First-principles data

Q: What does LDA give for ordered Zr₀.₅Ti₀.₅Te₂ (C2/m)?
A: The lowest optical phonon at the zone centre (negative if imaginary) is 76.81 cm⁻¹.

Task: estimate the PET-OMat-S (machine-learned potential) result for Al2 As2 In1 Sb1 (Cm).
Answer: lowest optical phonon at the zone centre (negative if imaginary) 59.47 cm⁻¹, mean lattice thermal conductivity at 300 K 16.31 W/(m K) and mean lattice thermal conductivity at 300 K with a single isotope of each element 16.40 W/(m K)

Q: What does PBEsol give for Cu3Au-type PtNi₃ ((110)-plane biaxial strain: +1%)?
A: The lowest optical phonon at the zone centre (negative if imaginary) is 153.4 cm⁻¹.

Task: estimate the PET-OMAD-S (machine-learned potential) result for Cu1 Ir1 Sc1 (Cmcm).
Answer: lowest optical phonon at the zone centre (negative if imaginary) 88.42 cm⁻¹